Computed values

* orthorhombic Cd1 Hg1 Nb2 O7 (space group #46): DFT-r2SCAN heat of formation -2.2 eV per atom
* rhombohedral Zn<sub>3</sub>(IO<sub>6</sub>)(IO<sub>3</sub>) (space group R3): DFT-r2SCAN heat of formation -0.8 eV per atom
* Tl4Sn3O12 (space group P-1): DFT-r2SCAN heat of formation -1.2 eV per atom
* tetragonal YMgAu<sub>2</sub>Sn<sub>2</sub> (space group P-4m2): DFT-r2SCAN heat of formation -0.7 eV per atom